First-principles data

formula  symmetry  case  method  remark  substitution energy [eV]
tetragonal Mo1 Nb5  P4/mmm, no. 123  titanium substitutional on niobium (Ti(Nb)) (site 1 of 3), substitution level 1/20  OFR2  doubtful: it includes the strain energy of another functional's geometry  0.21
tetragonal Ge1 Pd2 Si1  P4mm, no. 99  platinum substitutional on palladium (Pt(Pd)) (10-fold site), substitution level 1/16  optB86b-vdW  doubtful: it includes the strain energy of another functional's geometry  -0.06
orthorhombic Na3 O4 Pu1  Fmmm, no. 69  tungsten substitutional on plutonium (W(Pu)), substitution level 1/4  r2SCAN  doubtful: it includes the strain energy of another functional's geometry  1.96
monoclinic Br4 K1 Na1 Tl2  P2/m, no. 10  indium substitutional on thallium (In(Tl)) (site 1 of 2), substitution level 1/8  r2SCAN  -  0.54
tetragonal Cu1 In4 Mg1  I4/mcm, no. 140  gold substitutional on copper (Au(Cu)), substitution level 1/4  PBEsol  -  -0.84
orthorhombic In1 Na5 O4  Pmmn, no. 59  fluorine substitutional on oxygen (F(O)) (site 1 of 2), substitution level 1/16  LDA  doubtful: it includes the strain energy of another functional's geometry  -0.69
hexagonal In1 Zr3  P6_3/mmc, no. 194  cadmium substitutional on indium (Cd(In)) (site 2 of 2), substitution level 1/8  PET-OMat-S (machine-learned potential)  -  0.65
rhombohedral K1 La2 O6 Ta1  R3, no. 146  tungsten substitutional on tantalum (W(Ta)), substitution level 1/4  r²SCAN+D3(BJ)-ATM  -  3.62